Computed values

GeIrLaRhSn (P4/nmm); r2SCAN meta-GGA; net moment 0.00 μB per atom